When the (105) surface of OsAl2 [I4/mmm] is calculated with r²SCAN, the E$_{surf}$ is 2.31 J/m^2.
We ran r²SCAN on the (111) face of WN$_2$ [Fd-3m] and found that its E$_{surf}$ is 1.39 J/m^2.
When the (10-11) face of Ge$_3$SiO$_8$ [P3$_2$21] is calculated with r²SCAN, the E$_{surf}$ is 1.59 J/m^2.
When the (010) surface of CdGa4As2Se4 [C222] is calculated with r2SCAN+rVV10 (remark: may be polar), the E$_{surf}$ is 0.86 J/m^2.
We ran PBEsol on the (10-11) surface of Y2InThN2 [P63/mmc] and found that its E$_{surf}$ is 1.37 J/m^2.
We ran PBEsol on the (20-21) face of NiAs-type IrSb and found that its E$_{surf}$ is 1.11 J/m^2.
We ran r2SCAN+rVV10 on the (010) face of KBaCu$_2$Sb$_2$ [Pnnm] and found that its E$_{surf}$ is 0.78 J/m^2.
When the (11-20) surface of BP [P63mc] is calculated with r2SCAN+rVV10, the E$_{surf}$ is 2.14 J/m^2.